Relaxed structures from a DFT study of amorphous Mo36Si24C40; melt-quenched

They can include metastable forms, forms that only their symmetry keeps from distorting, and reference structures, such as a clean host or a free molecule. Many lattices were held, and may come from another functional. Learned potentials proposed many of the starting structures, and made any amorphous part.

A cell of the glass (56 C, 50 Mo and 34 Si atoms), relaxed in PBEsol with its volume free:
140
Lattice="11.8281 0 0 0 11.8281 0 0 0 11.8281" pbc="T T T"
Mo 3.679 6.092 0.096
C 0.618 9.303 0.141
C 3.912 10.481 0.258
Si 3.564 0.633 0.507
C 10.175 11.011 0.482
Mo 5.949 11.221 0.526
Mo 9.962 2.892 0.617
Si 4.444 3.616 0.584
C 5.837 6.606 0.575
Mo 10.713 5.502 0.741
Mo 7.765 5.501 0.757
C 6.43 3.921 0.893
Si 6.85 8.17 0.897
Si 1.199 4.04 0.953
C 2.346 7.339 1.034
Si 11.248 0.703 1.061
C 9.677 7.512 1.166
Mo 8.684 0.398 1.333
Mo 0.182 7.56 1.542
C 4.303 9.698 1.486
C 5.695 9.359 1.647
C 0.742 2.431 1.8
C 8.386 7.558 1.832
Mo 9.881 9.486 1.879
Si 0.728 10.163 1.884
C 0.55 5.313 2.091
Mo 1.661 0.684 2.23
Mo 4.878 1.647 2.217
Si 2.778 8.811 2.205
C 6.786 0.135 2.278
C 9.208 5.167 2.349
Mo 5.451 5.309 2.276
Mo 7.659 3.359 2.506
C 9.788 3.885 2.461
C 7.016 1.492 2.667
Mo 2.338 6.115 2.867
Mo 10.685 2.118 3.08
Si 3.677 3.863 3.111
C 3.483 0.203 3.241
Si 7.988 10.365 3.206
Mo 5.482 10.668 3.273
Mo 1.212 3.567 3.508
Mo 7.814 6.396 3.535
C 0.516 7.312 3.538
Mo 10.93 5.717 3.633
C 5.765 7.079 3.616
C 4.385 7.013 3.707
Si 9.891 11.627 3.673
C 3.239 7.897 3.811
C 6.772 4.555 3.853
Si 10.886 8.494 4.017
Si 3.183 1.891 4.155
Si 0.386 11.637 4.211
C 3.685 11.142 4.353
Si 6.569 1.049 4.515
Si 6.47 8.651 4.479
Mo 5.142 5.305 4.947
C 9.232 5.784 4.904
Si 9.059 2.043 5.185
Si 11.234 3.594 5.241
Si 2.487 4.983 5.24
Mo 1.461 7.371 5.277
Mo 3.301 9.4 5.411
Si 1.179 1.909 5.476
Mo 8.288 11.384 5.601
C 5.512 2.002 5.733
C 3.445 11.495 5.74
Mo 7.741 4.604 5.764
Mo 8.687 7.681 5.871
C 5.069 3.309 5.976
C 6.729 8.258 6.33
C 1.456 9.223 6.335
C 9.758 0.76 6.399
C 9.334 9.597 6.362
Si 3.766 6.776 6.497
Mo 1.344 11.29 6.479
Mo 3.568 1.595 6.589
Mo 10.43 5.693 6.593
Mo 11.291 8.502 6.598
C 8.027 2.859 6.729
Si 6.247 0.25 6.945
Si 6.349 6.454 6.893
C 0.413 6.599 6.978
Si 5.187 8.978 6.958
Mo 11.292 1.769 7.305
Mo 3.834 4.37 7.294
C 8.303 6.048 7.299
Si 1.744 2.925 7.748
Mo 4.071 11.033 7.707
Mo 10.144 10.957 7.657
C 10.803 3.827 7.752
Mo 7.54 9.851 7.755
Mo 6.066 2.677 7.87
Mo 8.547 1.371 8.132
Si 1.889 6.321 8.129
C 0.174 11.786 8.18
Mo 8.72 4.159 8.259
Mo 3.255 8.35 8.381
C 11.2 9.206 8.522
C 2.157 4.528 8.607
C 10.999 4.88 8.703
Si 9.377 8.551 8.764
Mo 1.893 0.75 8.947
C 5.094 4.269 8.936
Mo 11.401 7.02 8.999
C 8.593 11.251 9.051
Si 4.408 1.191 9.248
Mo 5.23 6.336 9.249
Si 7.784 6.368 9.164
C 7.572 2.748 9.333
C 2.694 10.521 9.251
C 1.781 9.416 9.516
Mo 6.488 11.669 9.489
C 0.317 9.301 9.578
Mo 10.737 2.963 9.721
Si 6.568 8.619 9.655
Si 11.315 0.545 9.918
Mo 3.423 3.421 9.971
C 4.688 8.44 9.997
Mo 0.948 4.92 10.264
C 3.745 7.455 10.328
Si 4.502 10.281 10.266
Mo 6.409 3.953 10.502
C 2.989 1.304 10.694
Si 9.091 4.791 10.655
Si 8.49 1.943 10.774
Mo 9.436 7.311 10.91
Mo 1.67 7.8 10.858
C 11.739 9.891 10.862
C 11.678 6.647 11.049
Mo 8.516 10.457 10.963
C 10.693 10.871 10.963
C 5.939 6.022 11.123
C 7.638 8.616 11.145
Mo 1.958 10.914 11.256
C 7.422 0.504 11.352
Si 5.863 1.699 11.401
Mo 0.956 1.93 11.425
C 11.576 3.725 11.466
C 2.656 4.309 11.71

A cell of the glass (56 C, 50 Mo and 34 Si atoms), relaxed in PBEsol with its volume free:
140
Lattice="11.875 0 0 0 11.875 0 0 0 11.875" pbc="T T T"
C 8.726 0.436 0.088
Mo 3.13 2.107 0.25
Si 1.402 4.72 0.218
Si 4.355 6.118 0.208
Si 0.944 0.746 0.398
Mo 2.46 10.188 0.516
Mo 10.62 11.379 0.458
Mo 9.472 2.32 0.597
C 11.708 5.683 0.588
Mo 8.635 6.546 0.991
Mo 1.152 7.505 0.989
Si 5.485 1.957 1.123
Mo 5.006 9.307 1.161
C 2.529 0.297 1.312
C 9.046 4.286 1.347
C 2.177 3.576 1.543
Mo 6.786 4.216 1.546
C 3.114 8.542 1.603
Si 0.259 9.909 1.733
C 4.886 5.456 1.841
C 6.496 0.387 1.904
C 0.002 5.82 2.032
Si 7.289 8.454 1.955
C 5.597 11.112 2.075
Mo 8.576 0.257 2.205
Si 11.146 1.168 2.283
Si 9.793 9.891 2.257
C 2.721 7.474 2.42
C 9.166 8.071 2.441
C 8.564 4.852 2.582
Mo 4.089 3.432 2.664
Mo 1.831 1.744 2.757
Si 6.395 6.374 2.802
Mo 3.647 11.406 2.85
Mo 11.289 7.906 3.021
Si 6.815 2.077 3.144
Mo 9.248 2.803 3.174
Si 3.884 6.324 3.207
Mo 1.235 4.535 3.269
C 11.173 5.814 3.273
Mo 1.906 9.202 3.288
Si 5.466 8.919 3.577
C 9.961 0.743 3.734
C 3.685 1.778 3.804
Mo 9.041 6.457 3.892
Mo 6.373 11.574 4.047
C 10.429 9.726 4.05
Si 1.046 11.626 4.136
Mo 7.042 4.377 4.175
C 3.06 5.081 4.238
C 5.221 7.197 4.211
Si 11.727 2.597 4.262
Mo 8.307 9.255 4.271
C 2.797 10.636 4.58
C 0.754 8.084 4.674
Si 8.484 0.847 4.866
Si 4.612 4.376 5.091
Mo 10.791 4.898 5.073
C 6.421 9.688 5.067
C 1.946 5.116 5.229
Mo 5.597 2.128 5.348
Mo 3.092 0.719 5.425
Mo 10.703 11.322 5.352
C 8.693 4.89 5.508
C 5.826 6.893 5.502
C 8.625 7.75 5.556
C 5.15 0.185 5.663
Mo 10.728 8.482 5.703
C 11.582 1.398 5.838
C 5.875 5.514 5.82
Mo 4.539 10.123 5.761
Si 8.397 2.993 5.878
Si 1.172 6.722 5.878
Mo 1.588 9.563 5.969
C 3.919 3.133 6.298
C 11.291 6.368 6.438
Si 8.452 10.773 6.439
Si 11.391 3.133 6.709
Si 2.415 4.086 6.745
Mo 6.903 8.318 6.758
C 3.276 8.853 6.828
Mo 9.263 6.415 6.894
C 11.626 10.04 6.857
Si 7.138 4.904 7.026
Mo 0.688 0.085 7.225
Mo 9.901 1.283 7.272
C 2.716 0.594 7.45
Mo 5.015 0.427 7.68
C 0.97 3.54 7.723
Si 4.734 8.497 7.883
Si 4.643 2.807 8.002
C 2.96 5.422 8.012
C 8.131 9.747 7.966
Mo 7.28 2.611 8.093
C 7.388 6.631 8.054
Mo 2.339 7.55 8.094
C 6.931 0.261 8.206
Mo 11.671 7.225 8.247
C 8.226 0.64 8.271
Mo 10.187 10.444 8.301
Mo 2.994 10.521 8.299
C 4.019 6.074 8.571
Si 0.68 9.506 8.565
C 11.129 0.428 8.821
Si 9.751 3.378 8.799
Si 0.976 5.086 8.801
Mo 6.249 10.248 8.902
C 9.978 6.429 9.043
Mo 8.571 8.055 9.103
Mo 2.931 1.387 9.326
Si 5.924 4.276 9.287
Mo 0.11 2.325 9.359
Mo 5.746 6.765 9.405
Mo 8.342 5.244 9.494
C 4.501 11.461 9.748
Mo 9.449 1.042 9.979
Mo 3.603 4.402 10.084
Mo 0.747 11.359 10.114
C 2.468 10.336 10.32
C 2.033 2.857 10.383
C 1.26 4.062 10.373
Mo 4.187 9.206 10.379
Si 2.105 7.514 10.547
C 4.186 0.655 10.694
Si 7.773 3.027 10.683
C 7.317 10.64 10.704
Si 9.345 9.937 10.804
C 10.724 2.751 10.929
Mo 10.67 6.943 10.938
C 7.62 0.062 11.167
C 4.894 3.457 11.195
C 9.036 8.031 11.299
Mo 7.061 8.636 11.292
Si 11.849 9.216 11.27
Si 6.873 5.835 11.419
Si 10.004 4.589 11.505
C 5.16 7.681 11.46
C 6.151 3.041 11.622
C 2.62 6.038 11.582
Mo 5.581 11.532 11.752

A cell of the glass (56 C, 50 Mo and 34 Si atoms), relaxed in PBEsol with its volume free:
140
Lattice="11.8299 0 0 0 11.8299 0 0 0 11.8299" pbc="T T T"
Mo 10.574 1.881 0.052
C 8.592 2.992 0.179
C 0.748 2.403 0.283
Mo 8.731 10.74 0.262
Mo 9.585 7.867 0.39
Mo 11.671 9.778 0.357
Mo 4.392 8.092 0.543
Si 7.782 1.357 0.733
Mo 0.649 7.238 0.867
C 8.874 4.146 1.005
Mo 0.316 4.32 1.149
C 10.183 4.47 1.244
C 7.841 5.142 1.316
C 5.206 11.243 1.254
C 8.305 6.558 1.428
C 2.543 8.223 1.362
C 5.378 9.755 1.39
C 1.392 9.029 1.665
Si 10.609 11.572 1.707
Si 4 0.961 1.777
Si 3.057 3.81 1.848
Si 5.462 6.266 1.85
Mo 7.065 8.493 1.797
C 2.231 0.111 2.019
Si 5.458 3.187 1.999
C 6.593 4.779 1.953
Si 6.973 10.989 1.98
C 10.387 1.605 2.146
Mo 3.398 10.167 2.158
Mo 0.622 1.598 2.274
C 6.954 1.918 2.315
Mo 3.025 6.344 2.302
C 0.968 5.891 2.493
Mo 10.366 6.168 2.534
Si 10.308 8.821 2.765
Mo 0.716 10.485 3.053
Mo 8.688 0.926 3.204
C 2.228 2.817 3.356
C 0.181 5.164 3.385
Mo 7.612 6.129 3.388
Mo 5.112 7.916 3.729
Mo 5.602 1.021 3.823
Mo 7.107 3.41 3.755
Mo 0.512 7.623 3.79
C 6.994 11.32 3.838
Si 0.567 3.467 3.928
Mo 2.807 0.947 4.008
C 8.847 4.426 4.018
C 7.313 8.103 4.006
Si 10.482 11.24 4.118
Mo 4.105 3.642 4.175
C 0.629 0.464 4.292
C 2.594 7.601 4.259
Mo 8.392 9.875 4.253
Si 4.956 10.401 4.277
C 9.508 5.572 4.355
Si 2.633 9.451 4.42
Si 3.531 6.085 4.809
Si 5.821 5.3 5.025
Mo 9.334 7.446 5.177
C 4.264 1.849 5.319
Si 8.881 2.59 5.282
Mo 10.986 1.283 5.598
C 11.494 7.29 5.628
Mo 7.696 0.326 5.736
C 0.248 3.114 5.712
Mo 11.24 9.438 5.657
C 4.973 7.044 5.754
Mo 1.494 11.223 5.862
Mo 8.166 4.987 6.073
Mo 6.366 8.825 6.077
Mo 6.032 2.562 6.16
C 9.293 9.486 6.175
Mo 1.692 7.786 6.321
Mo 4.676 11.764 6.344
C 8.043 10.156 6.387
C 7.805 7.082 6.493
C 0.919 3.998 6.608
Si 2.187 5.323 6.568
C 2.773 0.294 7.197
Mo 1.378 1.968 7.224
Si 3.794 2.802 7.229
C 0.709 9.656 7.169
C 6.407 0.753 7.252
Si 4.064 8.076 7.3
Si 9.213 1.435 7.41
Mo 10.695 3.615 7.356
Mo 6.087 6.446 7.433
Mo 11.228 6.392 7.441
C 4.932 9.807 7.383
C 6.829 4.426 7.61
Si 11.409 11.734 7.617
C 3.413 4.57 7.749
C 9.42 5.244 7.799
Mo 8.781 8.334 7.823
C 1.385 6.537 8.088
Mo 6.786 10.703 8.127
C 6.425 3.246 8.191
C 1.5 9.093 8.191
C 4.394 5.335 8.388
Si 2.284 10.713 8.401
C 9.469 6.479 8.545
Mo 1.141 4.427 8.817
Mo 8.448 3.622 8.892
Mo 5.69 1.579 9.025
Mo 3.256 1.028 9.122
C 1.717 2.447 9.25
Si 6.687 8.074 9.214
Si 4.561 10.561 9.162
Si 11.779 1.843 9.347
C 2.216 6.211 9.28
C 10.758 3.397 9.513
Si 8.928 10.394 9.469
Si 10.698 8.837 9.561
Mo 5.748 4.555 9.719
Mo 4.226 6.984 9.691
Si 9.096 1.259 9.816
Mo 1.144 7.844 9.892
C 1.487 11.463 9.911
Mo 11.054 11.501 10.109
Si 9.219 6.122 10.346
C 4.128 9.153 10.432
Si 7.184 11.808 10.44
C 7.685 4.917 10.474
C 2.951 8.514 10.572
C 6.332 2.829 10.837
Si 11.082 4.76 10.761
C 7.688 3.496 10.919
Si 2.093 3.173 10.988
Mo 6.109 9.656 11.028
C 1.115 10.652 10.957
C 11.297 7.882 11.102
C 6.183 1.474 11.249
Si 1.771 5.616 11.157
Si 4.593 0.148 11.34
Mo 6.983 6.81 11.432
C 7.886 8.823 11.603
Mo 4.342 2.683 11.748
Si 4.138 5.347 11.68
Mo 1.974 0.661 11.825
